r2SCAN predicts that ReFeNi2 (P-1) has a density of 12.46 g cm⁻³, a formation energy ΔEcp relative to the most competing phases of 78 meV/atom, an E_coh of 5.42 eV per atom and a DOS at the Fermi level of 0.74 per eV per atom.
r2SCAN+U predicts that AgCuFeCrO4 (P2/m) has a density of 6.09 g cm⁻³ and a formation energy ΔEcp relative to the most competing phases of 30 meV/atom.
r2SCAN+rVV10 predicts that PdAs2S4 (C2/c) has a density of 3.90 g cm⁻³, a formation energy ΔEcp relative to the most competing phases of 39 meV/atom and an E_coh of 3.49 eV per atom.
r2SCAN gives CuZr2MoN4 (Cmc2_1) a density of 7.42 g cm⁻³, a formation energy ΔEcp relative to the most competing phases of 84 meV/atom, an E_coh of 6.14 eV per atom and a DOS at the Fermi level of 0.15 per eV per atom.
r2SCAN+rVV10 predicts that Cr2TeO6 (P-31m) has a density of 6.11 g cm⁻³ and an E_coh of 4.90 eV per atom.
r2SCAN gives Mo3C2H (P-6m2) a density of 8.81 g cm⁻³ and a DOS at the Fermi level of 0.45 per eV per atom.
r2SCAN+rVV10 predicts that Ti3Te7 (C2/m) has a density of 6.03 g cm⁻³, a formation energy ΔEcp relative to the most competing phases of 11 meV/atom, an E_coh of 3.96 eV per atom and a DOS at the Fermi level of 0.35 per eV per atom.
r2SCAN+U+rVV10 predicts that CrRuSbO7 (P2_1) has a density of 5.94 g cm⁻³, a formation energy ΔEcp relative to the most competing phases of 54 meV/atom and a DOS at the Fermi level of 0.16 per eV per atom.
r2SCAN predicts that CaCuNiTe3 (Cmcm) has a density of 6.37 g cm⁻³, a formation energy ΔEcp relative to the most competing phases of 197 meV/atom, an E_coh of 3.46 eV per atom and a DOS at the Fermi level of 0.43 per eV per atom.
r2SCAN gives Ru4C (R-3m) a density of 11.53 g cm⁻³, a formation energy ΔEcp relative to the most competing phases of 90 meV/atom, an E_coh of 6.47 eV per atom and a DOS at the Fermi level of 0.61 per eV per atom.
r2SCAN gives SrMnBi2 (I4/mmm) a density of 7.60 g cm⁻³, a formation energy ΔEcp relative to the most competing phases of 5 meV/atom, an E_coh of 2.98 eV per atom and a DOS at the Fermi level of 0.20 per eV per atom.
r2SCAN predicts that wurtzite BeSe has a density of 4.24 g cm⁻³, a formation energy ΔEcp relative to the most competing phases of 7 meV/atom and an E_coh of 4.09 eV per atom. Measurements on BeSe (F-43m) find a cohesive energy of 725 kJ/mol, or 3.76 eV per atom (heats of formation). Measurements on BeSe (sphalerite, F-43m) find a density of 4.315 g/cm³.
r2SCAN+U predicts that Li7Mn9Rh7O32 (R3m) has a density of 5.17 g cm⁻³ and a formation energy ΔEcp relative to the most competing phases of 10 meV/atom.
r2SCAN+rVV10 gives NiAu2As2 (P2_1/c) a density of 11.83 g cm⁻³, a formation energy ΔEcp relative to the most competing phases of 89 meV/atom, an E_coh of 3.82 eV per atom and a DOS at the Fermi level of 0.26 per eV per atom.
r2SCAN+rVV10 gives Cs8Ga7TcO16(OH)4 (P1) a density of 4.87 g cm⁻³, a formation energy ΔEcp relative to the most competing phases of 14 meV/atom and an E_coh of 4.39 eV per atom.
r2SCAN gives YMoAlC (P21/m) a density of 5.66 g cm⁻³, a formation energy ΔEcp relative to the most competing phases of 98 meV/atom, an E_coh of 5.61 eV per atom and a DOS at the Fermi level of 0.43 per eV per atom.